Compound, Symmetry, System, experiment, Method, Remark, Result
Br1 Co1 O6 Sr1, "P312, No. 149", "ε_[0001] = +1%, uniaxial", -, DFT-PBEsol, -, volume 12.5 Å³/atom
cubic magnesium germanide, -, -, "band gap = 0.54 eV (antifluorite, 298 K, indirect)", TASK, -, calculated band gap 0.86 eV
CsRb2Br3, P-3m1, on the lattice of CsRb2Cl3, -, N12, -, lowest optical phonon at the zone centre (negative if imaginary) 48.45 cm⁻¹
ordered Mg3In0.5Al0.5, "P4/mmm, No. 123", -, -, DFT (r2SCAN), "doubtful: the k-mesh, or the interpolation on it, may be too coarse", density of states within about 0.2 eV of the Fermi level 0.369 states/eV per atom
Al4 La1 Y1, "F-43m, No. 216", -, -, HSEsol, -, lowest optical phonon at the zone centre (negative if imaginary) 140.8 cm⁻¹
Ni1 Si2 V2, "P4/mbm, No. 127", -, -, PET-OMat-S (machine-learned potential), -, volume 12.7 Å³/atom
RhB (rhodium monoboride), "I41md, No. 109", -, -, hybrid DFT (HSE06), -, calculated band gap 0.00 eV
Be1 Cd4 Mg1 Se2 Te4, "C2, No. 5", -, -, hybrid DFT (HSE06), -, calculated smallest direct gap 1.768 eV
Mg2TaN3, Cmc21, -, -, hybrid DFT (HSE06), -, calculated smallest direct gap 4.282 eV
Ca1 Ni4 O8, "R-3m, No. 166", "+1.5% biaxial strain parallel to (0001), zero out-of-plane strain", -, DFT-PBEsol, -, net magnetic moment 0.14 μB/atom
Pt2CuAl5, Pm, on the lattice of Ni2CuAl5, -, DFT-PBEsol, -, phonon-limited resistivity at 300 K 15.2 μΩ cm
Ca1 O7 Si2 Sn1, "C2, No. 5", -, -, DFT-PBEsol, doubtful, hole mass (harmonic mean over directions) 2.803 m_e